First-principles data

CaAg₃Zn₂ (P6/mmm, no. 191) | DFT (PBEsol) | computed band gap 0.00 eV
LaPdGaAl (R3m) | TASK | computed band gap 0.00 eV